DFT results

| formula | symmetry | functional | volume-normalised absorption cross-section of a small spherical particle in water over 400–700 nm [μm²/μm³] | volume-normalised absorption cross-section of a small spherical particle in water over 700–1350 nm [μm²/μm³] |
|---|---|---|---|---|
| InRu2Zr3 | P4/mmm | r²SCAN | 12 | 3.4 |
| Rh4TaHf5 | P4/mmm | r²SCAN | 20 | 4.7 |
| Ca2AgAl | P21/m | r²SCAN | 43 | 4.3 |
| Ga5PtMg | P4/mmm | r²SCAN | 9.4 | 2.4 |
| RhPdTe | P2_1/m | r²SCAN | 17 | 5.2 |
| NiCo3Si8 | Pm-3m | r²SCAN | 11 | 15 |
| Ni2TaTe3 | P2_1/m | r²SCAN+rVV10 | 12 | 4.5 |
| La2YAu2Zn2Si4 | Immm | r²SCAN | 14 | 6.6 |